- the reaction IrO(EtCp)* → IrO* + (EtCp)* on Ir(111): rev-vdW-DF2 (remark: a much lower path may exist; DFT didn't follow the whole path) iridium-carbon distance in the activated complex (bond being broken) 2.67 Å, magnitude of the TS imaginary frequency with the slab atoms held fixed 16 cm^-1, Bader charge on the adsorbate in the transition state (net) -0.49 e, ZPE correction to the forward barrier -0.05 eV
- amorphous phase of In-Ga-Zn-O with 5:1:3 cation stoichiometry, O atom (neighbours Zn at 1.98 Å (which has 4 O), In at 2.14 Å (5 O), In at 2.20 Å (5 O), In at 2.27 Å (6 O); 2.69 Å from the defect) at an O vacancy holding one H (charge +1; as H on metal; the missing O was bonded to 3 In and 1 Ga; nearest metals Ga at 1.8 Å, In at 2.2 Å, In at 2.3 Å, In at 2.3 Å and In at 3.4 Å): r2SCAN ΔSCF (remark: not checked against measurements; a learned potential made the glass; without the cell's charged background, about 0.2 eV higher per unit of positive charge) O 1s core-level shift (CLS) from the mean O binding energy in the pristine film 0.11 eV
- near-interface V_O, SiO2 on Si-strained Si0.75Ge0.25(001), 4.5 Å into the amorphous SiO2 from interface 2, at a site bonded to 2 Si, Fermi level at the VBM of Si0.75Ge0.25, against O2 molecules: HISS (remark: one site in one model; not checked against measurements) E_form(q = +1) 8.16 eV, E_form(q = 0) 6.24 eV
- the aqueous cleavage of the Si-N bond of Si(NH2)-NH at a corner of the cage Si4(NH)6, whose other corners bear H (a cluster model of silicon nitride) by HF2⁻, 3 further explicit waters, etchant at 1 mol/L, associative path: r2SCAN-D4/SMD//B3LYP-D4 (remark: this method missed its lab check; the change with temperature is unreliable; ωB97M-V's Si-N barriers are far below those from measured etch rates) log10 of the reaction rate per bond in 1/s from the Eyring equation at 80 °C with 1 M etchant 6.3
- amorphous InGaZnO4 cooled from the melt at 270 K/ps, O atom (bonded to 2 In and 2 Zn; 3.37 Å from the defect) at an O vacancy holding one H (charge +1; as H on metal; the missing O was bonded to 2 In and 1 Zn; nearest metals Zn at 1.9 Å, In at 2.1 Å, In at 2.3 Å, Ga at 3.2 Å and Ga at 3.3 Å): HSE06 on r2SCAN geometries (remark: such values missed their lab check; a learned potential made the glass) oxygen-17 quadrupolar coupling C_Q 3.09 MHz
- 6-atom Ru cluster on bare β-Mo2N(001), lowest form found, unreacted with the surface: RPBE (remark: the same calculation in r2SCAN+rVV10 missed its lab check; a larger cell may hold a lower, longer shape; rests on an intact structure that is metastable against reacting with the surface) per-atom dissociation energy of the supported cluster into isolated adatoms 0.33 eV, detachment energy of one atom to an isolated adatom 0.46 eV, dissociation energy into adsorbed 4-atom and 2-atom clusters 1.45 eV, dissociation energy into adsorbed 3-atom and 3-atom clusters 1.56 eV
- AlSb (F-43m), Si_{i}: HSE06 (remark: a lower state may be missing; spin-orbit coupling matters here, and is left out; a charge may not be stable; this method missed its lab check) transition level ε(+1/+2) measured from the VBM 0.76 eV, transition level ε(+1/+2) measured down from the CBM 1.00 eV, transition level ε(0/+1) measured from the VBM 0.95 eV, transition level ε(0/+1) measured down from the CBM 0.80 eV
- PF3 adsorbed on Al-terminated RuAl(100): r2SCAN+rVV10//rev-vdW-DF2 (remark: the same calculation in rev-vdW-DF2 missed its lab check on binding energies; an adsorbate has partly split; some starts fell apart, so it may be short-lived) harmonic free energy of adsorption at 10 Pa and 200 °C -0.47 eV, harmonic free energy of adsorption at 10 Pa and 300 °C -0.24 eV, harmonic free energy of adsorption at 10 Pa and 400 °C -0.01 eV
- glassy Al3O3N, reaction Al-N + H2O → Al-OH + H-N of one molecule with one Al-N bond, at one 1.78 Å bond picked as typical, with the attacked Al bonded to 2 O and 2 N, and the leaving N to 4 Al at angles of 94°, 110° and 116° to the bond: PBE0-D3(BJ) on r2SCAN+rVV10 geometries (remark: a learned potential made the glass; the attacked bond doesn't fully break) theoretical HOMO–LUMO gap of the product cell at Γ 5.56 eV
- non-crystalline In2O3, 11 O atoms (those within 4 Å of the defect) at an O vacancy (charge +2; the missing O was bonded to 3 In; nearest metals In at 2.2 Å, In at 2.4 Å, In at 2.6 Å, In at 3.2 Å and In at 3.6 Å): r²SCAN (remark: not checked against measurements; a learned potential made the glass; without the cell's charged background, about 0.2 eV higher per unit of positive charge) mean initial-state chemical shift in O 1s binding energy with respect to the same sites in the defect-free host 0.09 eV
- clean Cu2O(111), ordered monolayer of the thiol C12H23F3S (R-SH → RS* + H*, R = 12,12,12-trifluorododecyl, H* on a surface anion), 3.23 molecules per nm², 1 per cell: BEEF-vdW on rev-vdW-DF2 geometries (remark: not checked against measurements; a non-stoichiometric surface may be more stable; includes a rearrangement of the surface) SAM formation energy per molecule vs the unfunctionalized surface and gas-phase precursor (negative if exothermic) -2.45 eV
- the aqueous oxidation of the Si-Si bond of Si(SiH3)F2-SiH3 (a cluster model of silicon) by peracetic acid with HF, 3 further explicit waters, etchant at 1 mol/L, its parts already together, multistep oxidation: LC-ωPBE-D3(BJ)/SMD//B3LYP-D4 (remark: this method missed its lab check) free energy of the pre-reaction complex with respect to the isolated reactants at 25 °C 19.3 kJ mol⁻¹, Gibbs free energy of the first transition state (Si-O bond formation and H transfer) relative to the separated reactants at 25 °C 34.4 kJ mol⁻¹, ΔG(INT) vs. separated reactants (adduct, 25 °C) 35.7 kJ mol⁻¹, Gibbs free energy change from the separate reactants to transition state 2 (Si–O bond formation, Si–Si and O–O bond rupture, H transfer) at 25 °C 71.5 kJ mol⁻¹, Gibbs free energy of the product complex relative to the separated reactants at 25 °C -531.4 kJ mol⁻¹
- Al (Fm-3m), freestanding 1.84-nm-thick (111)-oriented thin film, 8 atomic layers, 300 K, current along [10-1]: RPBE on rescaled r2SCAN geometries (remark: not checked against measurements) ballistic-limit G/W (chemical potential shift Δμ = -0.2 eV) 28.8 G₀/nm, ballistic-limit G/W (chemical potential shift Δμ = -0.1 eV) 29.2 G₀/nm, ballistic-limit G/W (chemical potential shift Δμ = +0.1 eV) 28.6 G₀/nm, ballistic-limit G/W (chemical potential shift Δμ = +0.2 eV) 28.3 G₀/nm
- Si3N4 (amorphous, surface NH2: 4.3 nm⁻², surface NH: 4.3 nm⁻²), etch step (*N)2SiF2 + HF(g) → (*N)SiF3 + *NH (HF breaking the Si-N back bond; once the site has reacted with 1 HF), at the Si that starts bonded to F at 1.59, F at 1.61, N at 1.73 and N at 1.75 Å, whose 1.73 Å bond breaks, 1.16 nm² cell: HSE06-D3(BJ)//r2SCAN+rVV10 (remark: not checked against measurements; one patch of a glass that a learned potential made; one site of one small amorphous model; other bonds change too; the surface is metastable, as it has a lower form) reaction energy from separated reactants to product at the most favorable site found -1.28 eV
- loss of one Br atom from adsorbed SiBr3I to the surface, forming SiBr2I* and Br*, on Si-terminated TiSi2 (C54) (111): RPBE//rev-vdW-DF2 TS energy vs. gas-phase reactant 0.84 eV
- RuTi (Pm-3m), Cu_{Ti}: RPBE on r2SCAN geometries (remark: not checked against measurements; may not be converged with the cell's size) solution energy of Cu relative to bulk Cu and bulk Ti 1.72 eV